Simulation summary

Compound, Symmetry, Method, Remark, top zone-centre optical mode [1/cm]
ordered NiGe₀.₂₅Si₀.₇₅, R3, GGA-PBEsol, without LO-TO splitting, 372
Ta₃CrVC₅, R3m, PET-OMat-S (machine-learned potential), without LO-TO splitting, 655